{"compound": "amorphous In-Ga-Zn-O (In:Ga:Zn = 4:1:1)", "system": "O atom (bonded to 3 In, 1 Ga and 1 Zn; to 3 In and 1 Ga without the defect; 2.82 Å from the defect) at an O vacancy holding one H (charge -1; as H on metal; the missing O was bonded to 3 In and 1 Zn; nearest metals In at 1.9 Å, Zn at 2.2 Å, In at 2.3 Å, In at 2.5 Å and Ga at 3.2 Å)", "method": "DFT (r2SCAN)", "remark": "not checked against measurements; a learned potential made the glass; it may ionize in a larger cell; metals trap two of the electrons, and in HSE06 such forms are almost never as stable as charge +1; without the cell's charged background, about 0.2 eV higher per unit of positive charge; with the core hole its sign may differ", "initial-state ΔBE(O 1s) vs. the O mean in the defect-free film [eV]": -0.24, "initial-state O 1s core-level binding energy shift relative to the same atom in the defect-free structure [eV]": 0.10}
{"compound": "zero-bias junction of w-Al0.75Y0.25N(0001) with N-terminated HfN(111) on both sides", "system": "monodomain ordered-alloy ferroelectric (zigzag minority-cation chains) 8 cation layers thick, B1 HfN constrained to its in-plane lattice, abrupt interfaces", "method": "RPBE on r2SCAN+rVV10 geometries", "remark": "not checked against measurements; an electrode reconstructed", "normal component of the electric field within the film (negative if directed against the polarisation) [MV/cm]": -4.1}
{"compound": "reaction of Hf(NH2)Cl3 with NH3 to form Hf(NH2)2Cl2 and HCl in the gas phase", "method": "ωB97X-D3(BJ)", "ΔS‡(298 K, 1 bar) relative to separated reactants on the singlet surface [J/(mol K)]": -151.6, "ZPE(TS) − ΣZPE(isolated reactants) for the singlet path [kJ mol⁻¹]": -5.1}
{"compound": "Ta2C", "space_group": "P-3m1, #164", "system": "interstitial magnesium diffusion", "method": "DFT (r2SCAN)", "remark": "not checked against measurements", "in-plane migration barrier, (001) plane [eV]": 3.20, "upper limit on the migration energy for diffusion in all three dimensions [eV]": 4.58, "formation energy of the highest transition state for Mg migration, referenced to bulk Mg [eV]": 10.52}
{"compound": "short-circuited Al(111)/wurtzite Al0.67Sc0.33N(0001)/Al(111) capacitor", "system": "8 cation planes thick, ordered alloy with zigzag chains of the rarer cation, fcc Al strained to fit the film, abrupt single-domain model, polarized from bottom to top, with one N vacancy in the layer of cation plane 5 from the bottom, one per 55 Å², neutral cell, planes counted from the interface that the polarization points away from", "method": "r2SCAN+rVV10", "remark": "not checked against measurements; an electrode reconstructed", "change in band position relative to the Fermi level in cation plane 1 on introducing the defect [eV]": -0.13, "change in band position relative to the Fermi level in cation plane 2 on introducing the defect [eV]": -0.29, "change in band position relative to the Fermi level in cation plane 3 on introducing the defect [eV]": -0.49, "change in band position relative to the Fermi level in cation plane 4 on introducing the defect [eV]": -0.69, "change in band position relative to the Fermi level in cation plane 5 on introducing the defect [eV]": -0.92, "change in band position relative to the Fermi level in cation plane 6 on introducing the defect [eV]": -0.53}
{"compound": "Ni2Si", "space_group": "Pnma, #62", "system": "antimony dopant on a nickel site, most stable of the symmetry-inequivalent sites", "method": "DFT (r2SCAN)", "QTAIM atomic charge q(Sb) [e]": 0.28, "Sb site moment, m(Sb) [μB]": 0, "Ω_rel [Å^3]": 14.3, "minimum Sb-Ni distance [Å]": 2.50, "minimum Sb-Si distance [Å]": 2.62}
{"compound": "OH⁻-mediated Ti–O bond scission in the TiO2 model cluster TiF3-OTi(OH)3 in water", "system": "3 additional explicit water molecules, 1 M etchant, hydrolysis", "method": "ωB97M-V/C-PCM//B3LYP-D4", "remark": "this method missed its lab check; includes the metal's uptake of water; the metal may hold too few waters; forms with a further bridge, which can be much lower, were left out", "ΔG(separated reactants → reactant complex) at 25 °C [kJ mol⁻¹]": -113.9, "relative Gibbs energy of the post-reaction complex (25 °C, separated reactants as zero) [kJ mol⁻¹]": -91.8}
{"compound": "adsorbate-free Ru(0001) surface", "system": "ordered monolayer of the phosphonic acid C18H39O3P (R-PO(OH)2 → RPO3H* + ½ H2, R = octadecyl), 4.54 × 10¹⁴ molecules/cm², 2 per cell", "method": "rev-vdW-DF2", "number of tail bonds in the gauche conformation [per cell]": 0, "mean number of adsorbate–substrate bonds [per molecule]": 3, "average O(molecule)–Ru(surface) bond distance [Å]": 2.24}